ScPt3 [P63/mmc]; DFT-r2SCAN; electrons per atom (filled shells, Sc 3d): 1.9; band centre from the Fermi level (filled shells, Sc 3d): -2.92 eV; electrons per atom (filled shells, Pt 5d): 8.9; band centre from the Fermi level (filled shells, Pt 5d): -3.35 eV
RhCa2K3O6 [C2/m, monoclinic]; DFT-r2SCAN; net moment: 0.00 μB per atom
Sn2AgRhBa [I-4m2, tetragonal]; DFT-r2SCAN; mean Bader charge (Ba): 1.31 e; mean Bader charge (Rh): -0.79 e; mean Bader charge (Ag): -0.43 e; mean Bader charge (Sn): -0.05 e
ZnAuSb2 [Cm, monoclinic]; DFT-r2SCAN; volume: 23.4 Å³ per atom
K6AtCl5 [C2/m]; r²SCAN+rVV10; field gradient Vzz (At): -2.01 ×10²¹ V/m²; field gradient's asymmetry (At): 0.19
CuAgAs2O6 [C2/c, monoclinic]; DFT-r2SCAN; calculated band gap: 0.35 eV
HfNiPt [P4/nmm]; DFT-r2SCAN; states at the Fermi level: 0.37 per eV per atom
Cu4PdMg [F-43m, cubic]; DFT-r2SCAN; wavelength (dip in reflectance): 400 nm; reflectance (dip in reflectance): 58 %
AmSb3O9 [Cmcm, orthorhombic]; DFT-HSE06; calculated least direct gap: 3.00 eV
Hf3PdN [Cmcm]; DFT-r2SCAN; interband ε2 (0.5 eV): 44; interband ε2 (0.75 eV): 36; interband ε2 (1 eV): 28; interband ε2 (1.25 eV): 30; interband ε2 (1.5 eV): 24; interband ε2 (2 eV): 19
Rh4ZrSc3 [R-3m, rhombohedral]; DFT-r2SCAN; shear modulus: 26.7 GPa; Young's modulus: 75.9 GPa; Poisson ratio: 0.42; density: 7.83 g/cm³; hydrostatic bulk modulus: 154 GPa; universal anisotropy index: 5.3
Fe3Cr [Immm, orthorhombic]; DFT-r2SCAN; colour CIELAB (L*): 79; colour CIELAB (a*): 2; colour CIELAB (b*): -1; colour CIELAB (C*): 2